DFT results

Q: What does DFT-HSE06 give for an unsaturated bond on a Ga atom bonded to three As atoms, close to the interface of Al2O3 on In0.5Ga0.5As(110) (1.1 Å into the In0.5Ga0.5As from interface 1, the upper (110) face of In0.5Ga0.5As against Al2O3) (remark: one site in one model; one charge is only metastable; a charge may be bound only by the small cell; this method failed its lab check on Si and SiC; includes rebonding)?
A: The defect transition level above the valence band of In0.5Ga0.5As for charge -1 → 0, without lattice relaxation after the transition is 0.13 eV, the E_rel (q: -1 → 0, after the vertical transition) is 0.70 eV and the mass-weighted distortion ΔQ (0/-1) is 7.8 amu^½ Å.